DFT results

DFT (PBEsol) run on monoclinic HfO2 (P21/c), -1% biaxial strain in the (010) plane finished: energy relative to the unstrained cell = 2.089 meV/atom, mean in-plane stress, positive in tension = -2.603 GPa
PET-OMAD-S (machine-learned potential) run on L12 LuAl3 (#221), +1% biaxial strain in the (001) plane finished: energy relative to the unstrained cell = 1.122 meV/atom, mean in-plane stress, positive in tension = 0.932 GPa
PET-MAD-S 1.6+D3(BJ) (machine-learned potential) run on RbSnBr3 (Pm-3m), +1% biaxial strain in the (111) plane finished: energy relative to the unstrained cell = 0.497 meV/atom, mean in-plane stress, positive in tension = 0.209 GPa
Stillinger-Weber (force field) run on 18R-ZnS (R3m), +1% uniaxial strain along [0001], other dimensions held finished: energy relative to the unstrained cell = 0.609 meV/atom, uniaxial stress, positive in tension = 0.992 GPa
PBE+D3(BJ) run on CuSbPCl (#156), -0.75% biaxial strain in the (0001) plane finished: energy relative to the unstrained cell = 0.900 meV/atom
PET-OMat-S (machine-learned potential) run on SnGe2Si3N8 (#6), +1% uniaxial strain along [010] finished: energy relative to the unstrained cell = 1.390 meV/atom, uniaxial stress, positive in tension = 3.567 GPa
SevenNet-l3i5 (machine-learned potential) run on TaTiRu2Co2 (Imm2), -3% biaxial strain in the (010) plane finished: energy relative to the unstrained cell = 21.30 meV/atom, mean in-plane stress, positive in tension = -8.392 GPa
rigid-ion Morse (force field) run on MgZnO2 (Cm), -0.75% uniaxial strain along [100] finished: energy relative to the unstrained cell = 0.166 meV/atom, uniaxial stress, positive in tension = -0.601 GPa
PET-OMat-S (machine-learned potential) run on PdTaNbSe6, sheet, +4.8% biaxial strain in its plane finished: energy relative to the unstrained cell = 42.46 meV/atom, mean in-plane stress, positive in tension = 3.651 N/m
SevenNet-0 (machine-learned potential) run on Zr3Sn intermetallic (#225), +3% uniaxial strain along [111] finished: energy relative to the unstrained cell = 4.025 meV/atom, uniaxial stress, positive in tension = 1.695 GPa
DFT (PBEsol) run on filled skutterudite LaFe4P12, +2.25% biaxial strain in the (001) plane finished: energy relative to the unstrained cell = 16.22 meV/atom, mean in-plane stress, positive in tension = 8.082 GPa
PET-OMat-S+D3(BJ) (machine-learned potential) run on BaNCSCl (#11), +1.5% uniaxial strain along [010] finished: energy relative to the unstrained cell = 0.376 meV/atom, uniaxial stress, positive in tension = 0.332 GPa
PET-OMAD-S (machine-learned potential) run on C (carbon), 2D sheet, +1.2% uniaxial strain in its plane, at right angles to a shortest lattice vector finished: energy relative to the unstrained cell = 3.866 meV/atom, uniaxial stress, positive in tension = 3.918 N/m
MACE-MPA-0 (machine-learned potential) run on B2 ruthenium monoaluminide (#221), -2% biaxial strain in the (001) plane finished: energy relative to the unstrained cell = 13.98 meV/atom, mean in-plane stress, positive in tension = -8.275 GPa
PET-OMat-S (machine-learned potential) run on Ag2NiGeO4 (#25), +2% biaxial strain in the (001) plane (remark: doubtful: it relaxed to a cell whose proportions differ from the given one's by over 8%) finished: energy relative to the unstrained cell = 6.447 meV/atom, mean in-plane stress, positive in tension = 4.277 GPa
r2SCAN meta-GGA run on titanium vanadium silicide (TiVSi2) (#25), +2.4% biaxial strain in the (010) plane (remark: doubtful) finished: energy relative to the unstrained cell = 7.762 meV/atom